rev-vdW-DF2 gives the reaction AlH2(iPr-amd)* → AlH(iPr-amd)* + H* on Al-terminated NiAl(100) (iPr-amd: N,N'-diisopropylacetamidinate) (remark: the barrier may be far too high, as the path may not begin at the reactant's lowest pose) a length of the breaking Al-H bond in the transition state of 2.00 Å, an imaginary frequency of the transition state (magnitude, rigid slab) of 568 cm^-1, a transition-state net Bader charge of the adsorbate of -2.23 e and a ZPE(TS) − ZPE(reactant state) of -0.07 eV.